Calculated properties

Calculations on the (110) surface of La8Ag2Al (C2/m) (4.9 Å film) with HSE yield a density of electronic states g(E) within roughly 0.2 eV on either side of the Fermi level of 1.250 states/eV per atom. With DFT-LDA, we obtain for a Cd-for-Au substitution (10-fold site) in Au₂Cu₂Sn (I4mm) (1 of 10 replaced) (remark: doubtful: it includes the strain energy of another functional's geometry) a substitutional energy of 0.2 eV. Calculations on a neutral Ti vacancy (site 3 of 3) in Ti₅Cu₃ (P4/mmm) (supercell of 32 atoms, under copper-rich conditions) with DFT-LDA (remark: doubtful: it includes the strain energy of another functional's geometry) yield a formation energy E_f of 3.1 eV. Calculations on the (100) facet of PdNiSn (P2₁/m) (slab thickness = 7.7 Å) with r²SCAN yield a surface energy σ of 1.4 J m-2. Calculations on a Ge-for-As substitution (site 2 of 3) in Sr₂MgCu₃As₄ (P4̄m2) (1 of 16 replaced) with optB86b-vdW yield a density of electronic states g(E) within roughly 0.4 eV on either side of the Fermi level of 0.189 states/eV per atom. With SevenNet-0 (machine-learned potential), we obtain for Hf2NbIr9 (P-3m1) a VRH shear modulus G of 60.41 GPa, a Young's modulus E in the Hill approximation of 169.4 GPa, a max. Γ phonon freq. (computed cell) of 155.0 cm^-1, a mixing energy relative to NbIr₃ and HfIr₃ in the Pm3̄m structure of -9.972 meV atom⁻¹, a Poisson's ratio (Voigt–Reuss–Hill average) of 0.402 and a longitudinal sound speed in the polycrystalline material of 4.340 km s⁻¹. Calculations on the (101̄0) facet of ScAg₂InO₄ (P3̄m1) (slab thickness = 5.6 Å) with HSE yield an ionisation energy of 6.1 eV. With rev-vdW-DF2, we obtain for Hf2TeS3Cl4 (Cm) an onset of the high-absorption region (α ≥ 10/μm) of 2.931 eV, a reflectance at 589 nm of 21.44 %, an index of refraction n for 589 nm light of 2.664, an imaginary refractive index (589 nm) of 0.375, an index of refraction n for 193 nm light of 2.133 and an imaginary refractive index (193 nm) of 1.232.